Ni2MnF6 (P4_2/mnm, No. 136) by PBE+U => volumetric mass density 4.22 g/cc
CoPd3Sn4 (Pm) by r2SCAN meta-GGA => max. atomic moment 1.20 μ_B, magnetization 0.00 T, magnitude of the spin polarisation of the Fermi-level density of states 0.0 %, energy advantage of parallel spin alignment over the best alternative arrangement -39 meV per magnetic atom
Co4Al2O9 (P-3c1, No. 165) by r2SCAN+U => volumetric mass density 5.64 g/cc, formation energy ΔEcp relative to the most competing phases 46 meV atom⁻¹
Ba4Fe4O11 (Amm2, No. 38) by r2SCAN+U => computed minimum vertical gap between the valence and conduction bands 0.66 eV
Ba2Cu3O4Br2 (P4/mmm, No. 123) by r2SCAN+rVV10 => volumetric mass density 4.95 g/cc, formation energy ΔEcp relative to the most competing phases 53 meV atom⁻¹, cohesion energy 4.47 eV/atom, total DOS at the Fermi energy 0.11 per eV per atom
KMnFeO4 (P1, No. 1) by r2SCAN+U => computed minimum vertical gap between the valence and conduction bands 2.63 eV
LaGdCoAlO6 (P-1, No. 2) by r2SCAN+U (remark: the magnetic order is undecided) => net magnetization 0.00 μB/atom
BeCN2 (I-42d, No. 122), nonmagnetic calculation by r2SCAN meta-GGA => average volume per atom 9.4 Å^3/atom
NaMnWBr6 (P312, No. 149) by r2SCAN+U => average volume per atom 29.1 Å^3/atom
BaSrBe4As4 (Cmmm, No. 65) by r2SCAN meta-GGA => average volume per atom 19.2 Å^3/atom
Rb4AuTlSn3 (Cc, No. 9) by GGA-PBE => formation energy -0.30 eV/atom
Pr3Mg3CuAg2 (P-62m, No. 189) by GGA-PBE (remark: 4f moments left out) => net magnetization 0.00 μB/atom
Ba2EuBiO6 (Fm-3m, No. 225) by r2SCAN+rVV10 => formation energy -2.54 eV/atom
ZrNiC2 (P4/nmm, No. 129) by r2SCAN meta-GGA => volumetric mass density 7.03 g/cc, cohesion energy 6.74 eV/atom, total DOS at the Fermi energy 0.28 per eV per atom
Cs2NaScH6 (Fm-3m) by HSE06 hybrid DFT => computed Eg 4.22 eV
Sr2MnSbO6 (I4/m, No. 87) by r2SCAN meta-GGA => net magnetization 0.40 μB/atom